* hexagonal antiperovskite BiBa3N: r²SCAN's bands fitted to HSE06's (with spin-orbit coupling) input bandgap (HSE06+SOC) 1.02 eV
* Sc4GaO [Cmcm], (100) surface: r2SCAN (remark: perhaps lowered by a distortion) surface formation energy 1.23 J/m^2
* Cu5La2Ge3 [Ibam]: r2SCAN formation energy -0.47 eV per atom
* Sr2F5 [Ibam]: r2SCAN formation energy -3.61 eV per atom
* CaCd2Te3 [Cc]: r²SCAN+rVV10 cell volume per atom 37.5 Å^3/atom
* B4 zinc monoxide: Boltzmann equation in r²SCAN off-diagonal fraction κOD/κL at room temperature (BTE, r2SCAN) 0.20 %, ratio of largest to smallest principal lattice thermal conductivity at room temperature from the phonon Boltzmann equation at the r²SCAN level 1.14, minimum over directions of the lattice thermal conductivity κl at room temperature from r2SCAN Boltzmann transport 46.45 W m⁻¹ K⁻¹, r2SCAN Boltzmann-equation mean phonon linewidth relative to frequency at room temperature 0.77 %, directionally averaged lattice contribution to the thermal conductivity at room temperature (DFT, r2SCAN) 48.6 W m⁻¹ K⁻¹ [observed: thermal conductivity 0.54 W/(cm K) (wurtzite, 300 K)]
* Ga3In2Y3O12 garnet: r²SCANh low-frequency dielectric constant 12.7
* Ag2S [Cmcm]: r2SCAN electronic dielectric constant 9.06
* NiGeB2O6 [R-3]: r²SCAN+U B0 193 GPa
* LiBeBO3 [P-1]: PBE0 (remark: without LO-TO splitting) highest phonon wavenumber at q = 0 (without LO–TO splitting) 1355 cm^-1
* SnGaAgSe4 [I-4]: HSE06 smallest HSE06 direct gap between the first and second conduction bands near the band edge (up to 5 eV) 1.76 eV
* Mn5Al [Cmmm]: r2SCAN cell volume per atom 13.8 Å^3/atom
* BaCuCl3 [Cmcm]: r²SCAN+rVV10 magnetization M 0.00 μ_B/atom
* AlMn3C [Pm-3m]: r2SCAN metric chroma (C*) 4, CIE L* 74.9, CIELAB a* 1, CIE 1976 colour parameter b* 4, minimum plasma energy over polarizations 2.10 eV, middle principal plasma frequency normalised by the highest 0.81
* Be3ZnTe4 [P-43m], temperature: 300, mass of: Zn, mass: 9.0: Boltzmann equation in r²SCAN, with Zn's mass set to 9 share of κ_lat due to interband phonon tunnelling at room temperature (r2SCAN, Boltzmann equation, mass substitution on one element) 0.60 %, Γ_4ph/Γ_total of heat-carrying phonons at room temperature (r2SCAN, BTE, mass of one element changed) 9.5 %, Λ50 at room temperature (phonon BTE, r2SCAN, mass of one element changed) 120.6 nm, a-axis lattice thermal conductivity κ_lat at room temperature with mass substitution on one element (r2SCAN, phonon BTE) 39.12 W m⁻¹ K⁻¹, κL along b at room temperature (r2SCAN, phonon BTE, modified mass for one element) 39.12 W m⁻¹ K⁻¹, c-axis lattice thermal conductivity at room temperature from the Boltzmann transport equation in r2SCAN with the atomic mass of one element altered 39.12 W m⁻¹ K⁻¹
* In2MnF6 [P-1]: r²SCAN+U cell volume per atom 13.8 Å^3/atom
* Ga2Co3Mn3 [Pmmm]: r²SCAN, with independent particles optical constant k of the film at 365 nm 2.71, real part of the film's complex refractive index at 365 nm 2.14
* MgZnPtO4 [P4122], (210) surface: r2SCAN surface formation energy 1.96 J/m^2
* HgCu2GeSe2S2(100) slab [C2]: r2SCAN ionisation energy 5.01 eV
* SnGa2CaAs4 [I-42m]: HSEsol cell volume per atom 26.5 Å^3/atom
* Al2Cu2Se3S [C2]: an independent-particle absorption spectrum (r²SCAN, shifted to HSE06's gap) calculated energy of the absorption threshold above the fundamental gap 0.18 eV
* Mo3Ru [Pm-3n]: r2SCAN shear modulus G 117 GPa, Young modulus 309 GPa
* La3SnO [Pm-3m]: r2SCAN formation energy -1.68 eV per atom
* BiSbTeSe2 [R3m]: r²SCAN+rVV10 shear modulus G 21 GPa, Young modulus 51 GPa